Simulation summary

[r2SCAN] NbPd9Ag2 (P4/mmm), neutral Pd-on-Ag antisite, 24-atom cell: average outward breathing displacement of the defect's nearest neighbours = -0.014 Å, maximum displacement of a host atom from its unrelaxed position = 0.023 Å
[r2SCAN+D3(BJ)-ATM+SOC] YAgS2 (C2/m), (110) surface, 11.5 Å film: theoretical band gap = 2.62 eV
[PBEsol] Cu2ZrF8 (I422), (101)-oriented surface, 14.1 Å thick: CBM depth below vacuum = 7.48 eV
[HSE06] Si4CSn3 (Cm) (remark: doubtful): N(E) within ~0.4 eV of E_F = 0.249 states/eV per atom
[r2SCAN] La4Ni3Pb4 (R3), K_La (7-fold site), site fraction 1/12: unit-cell edge length a = 9.814 Å, c-axis lattice parameter = 10.50 Å, average distance from the dopant site to its 7 nearest neighbors = 3.329 Å, volume change per atom = 0.123 %
[HSE06] ScNbGe, (001) film, about 7 Å thick (on the ordered crystal's own axes), with As for the outermost Sc (remark: doubtful): electron work function = 4.44 eV
[PBEsol+D3(BJ)] ZnSnPAs (I2_12_12_1) (remark: doubtful: it includes the strain energy of another functional's geometry): formation energy = -0.11 eV per atom
[PBEsol] orthorhombic BeSiN2 (Pna21), Na substituting for Si, 1 in 8: cell spin magnetic moment = 3 Bohr magnetons, largest local magnetic moment (spin contribution) = 0.438 Bohr magnetons
[rVV10] In2Te5(I): Hill-averaged shear modulus G_H = 9.07 GPa, modulus of elasticity (Hill average) = 23.78 GPa, Poisson's ratio from the Hill-averaged bulk and shear moduli = 0.310
[r2SCAN+SOC] LaAu4Ga3 (P4/mmm), Au_i⁰, 32-atom host supercell: N(E) within ~0.4 eV of E_F = 0.379 states/eV per atom
[LDA] hexagonal Na3P (P6_3/mmc), (10-10)-oriented surface, 8.5 Å thick: theoretical band gap = 0.00 eV
[PBEsol+DMFT] CoNiAl (I41md), Ge substituting for Al (next to 2 Al, 6 Co and 4 Ni), 25% Ge: largest long-lived d-shell local moment in the paramagnetic state = 0.752 Bohr magnetons, max. d-shell μ_inst = 1.522 Bohr magnetons